Calculations on the (001) Ba1 In2 Ir1 surface (space group Cmcm) (12.1 Å thick film) with HSE03+SOC yield an average DOS within approximately ±0.2 eV of the Fermi level of 0.450 states/eV per atom.
Calculations on neutral C in an interstitial position in Mg14 Ni1 Sn1 (space group P6̄m2) (32-atom host supercell) with r2SCAN meta-GGA (remark: doubtful: the cells may differ in a second way, such as a distortion that only some of them made, so their differences needn't come from the stated change) yield an average DOS within approximately ±0.4 eV of the Fermi level of 0.353 states/eV per atom.
Calculations on a Ta-on-Hf substitution (site 2 of 4) in ordered Hf₄.₅Ti₀.₅In (space group P4/mmm) (1 out of 18) with HSE06 hybrid DFT yield an energy of substitution of 0.37 eV.
Calculations on neutral Ga on the In site in ordered In₀.₂₅Ga₀.₇₅Sb (space group P3m1) (32 atoms per supercell, pure elements as reference) with DFT (PBEsol) yield a defect formation enthalpy ΔH_f of -0.18 eV.